NiAs-type ScTe (space group P6$_3$/mmc), -2.4% uniaxial strain along [11-20], other dimensions held | HSE06 | electronic density of states near the Fermi level (within about 0.2 eV): 0.486 states/eV per atom
MnB4 (space group Pnnm), +0.75% uniaxial strain along [001] | PBEsol | electronic density of states near the Fermi level (within about 0.2 eV): 0.178 states/eV per atom | DOS spin polarization near E$_F$: -22.11 % | maximum local spin moment: 0.561 μ_B | strain energy per atom: 0.529 meV per atom | axial stress under uniaxial loading (tensile positive): 3.469 GPa
B2 RhTi | rSCAN | electronic density of states near the Fermi level (within about 0.2 eV): 1.374 states/eV per atom | avg. Fermi velocity v$_F$: 3.578 10⁵ m/s
YAgSn (space group P63mc), +1.2% biaxial strain in the (0001) plane | PBEsol | electronic density of states near the Fermi level (within about 0.2 eV): 0.180 states/eV per atom | strain energy per atom: 3.937 meV per atom | half-trace of the in-plane stress tensor (compression negative): 2.257 GPa
Nb$_3$Ni$_2$ (space group P6$_3$/mmc), +2.25% shear strain between [11-20] and [0001] | r2SCAN+rVV10 | electronic density of states near the Fermi level (within about 0.2 eV): 1.102 states/eV per atom | strain energy per atom: 1.967 meV per atom | shear component of the stress tensor: 1.686 GPa
CoPtIr$_2$Si$_5$ (space group P3m1) | r2SCAN+rVV10 | electronic density of states near the Fermi level (within about 0.2 eV): 0.396 states/eV per atom
MoPt (space group Pmma), +1% uniaxial strain along [100], other dimensions held | revTPSS | electronic density of states near the Fermi level (within about 0.2 eV): 0.730 states/eV per atom | avg. Fermi velocity v$_F$: 3.741 10⁵ m/s
perovskite SrVO$_3$ | rMS-RPBEl | electronic density of states near the Fermi level (within about 0.2 eV): 0.299 states/eV per atom | DOS spin polarization near E$_F$: 96.44 % | maximum local spin moment: 1.037 μ_B
Ti2HfVN4 (space group R3m) | r2SCAN | electronic density of states near the Fermi level (within about 0.2 eV): 0.466 states/eV per atom
HfZr$_4$In (space group P4/mmm) | r2SCAN | electronic density of states near the Fermi level (within about 0.2 eV): 1.139 states/eV per atom | VRH shear modulus G: 36.55 GPa | modulus of elasticity (Hill average): 97.28 GPa | single-crystal elastic constant C11: 158.0 GPa | single-crystal elastic constant C12: 41.99 GPa | single-crystal elastic constant C13: 86.57 GPa
Ti$_2$MoGe$_6$ (space group C222), -0.5% biaxial strain in the (001) plane | r2SCAN+SOC | electronic density of states near the Fermi level (within about 0.2 eV): 0.311 states/eV per atom | strain energy per atom: 0.765 meV per atom | half-trace of the in-plane stress tensor (compression negative): -1.640 GPa
Ta2Rh2In (space group I4/mmm) | mBEEF | electronic density of states near the Fermi level (within about 0.2 eV): 0.689 states/eV per atom
ordered YZrSe$_{1.5}$S$_{1.5}$ (space group Pm) | r2SCAN+SOC (remark: doubtful) | electronic density of states near the Fermi level (within about 0.2 eV): 0.267 states/eV per atom
Sr$_2$Pt$_3$Ag$_4$ (space group Fmmm) | LDA | electronic density of states near the Fermi level (within about 0.2 eV): 0.318 states/eV per atom
Zr$_2$O (space group P$\bar{3}$m1) | PBEsol | electronic density of states near the Fermi level (within about 0.2 eV): 0.332 states/eV per atom | avg. Fermi velocity v$_F$: 4.793 10⁵ m/s
LaZrN$_2$ (space group R$\bar{3}$m), +2.25% biaxial strain in the (0001) plane, other dimensions held | PBEsol | electronic density of states near the Fermi level (within about 0.2 eV): 0.273 states/eV per atom | avg. Fermi velocity v$_F$: 7.345 10⁵ m/s | strain energy per atom: 17.78 meV per atom | half-trace of the in-plane stress tensor (compression negative): 8.574 GPa
TaWMo3 (space group Cm) | r2SCAN | electronic density of states near the Fermi level (within about 0.2 eV): 0.446 states/eV per atom
ordered Ta$_{0.5}$Nb$_{0.5}$N (space group Imm2), +1.6% biaxial strain in the (001) plane | r2SCAN | electronic density of states near the Fermi level (within about 0.2 eV): 0.037 states/eV per atom | strain energy per atom: 12.83 meV per atom | half-trace of the in-plane stress tensor (compression negative): 11.87 GPa
Te$_3$Se$_4$ (space group C2/m) | rev-vdW-DF2 | electronic density of states near the Fermi level (within about 0.2 eV): 0.145 states/eV per atom
Ag$_5$Sn (space group R32) | mTASK | electronic density of states near the Fermi level (within about 0.2 eV): 0.249 states/eV per atom
Ga$_2$Bi$_2$Se$_5$ (space group P$\bar{3}$m1) | rev-vdW-DF2 | electronic density of states near the Fermi level (within about 0.2 eV): 0.231 states/eV per atom
NbMoS$_4$, freestanding sheet, +2% biaxial strain in its plane | r2SCAN+rVV10 | electronic density of states near the Fermi level (within about 0.2 eV): 0.402 states/eV per atom
L12 AgCu$_3$ | PBEsol | electronic density of states near the Fermi level (within about 0.2 eV): 0.307 states/eV per atom | VRH shear modulus G: 49.95 GPa | modulus of elasticity (Hill average): 134.8 GPa | single-crystal elastic constant C11: 184.8 GPa | single-crystal elastic constant C12: 131.6 GPa | single-crystal elastic constant C44: 76.03 GPa
ordered Ge$_{0.5}$Sn$_{0.5}$MoC (space group I$\bar{4}$m2) | PBEsol | electronic density of states near the Fermi level (within about 0.2 eV): 0.752 states/eV per atom